Computed values

Substitutional Er on the Si site in 3C-SiC (space group F-43m) (charge state -1, free-carrier scattering neglected, defect concentration 1 × 10²⁰ cm⁻³) was studied in r²SCAN + T-matrix and Boltzmann transport (remark: this method missed its lab check on dopants that give free carriers; the defect's scattering is probably a little low), where its defect contribution to the mean phonon scattering rate at 2 THz equals 5.2 ns⁻¹, its defect contribution to the mean phonon scattering rate at 3 THz equals 430 ns⁻¹, its defect contribution to the mean phonon scattering rate at 4 THz equals 230 ns⁻¹, its defect contribution to the mean phonon scattering rate at 6 THz equals 73 ns⁻¹, its defect contribution to the mean phonon scattering rate at 8 THz equals 95 ns⁻¹ and its defect contribution to the mean phonon scattering rate at 12 THz equals 73 ns⁻¹.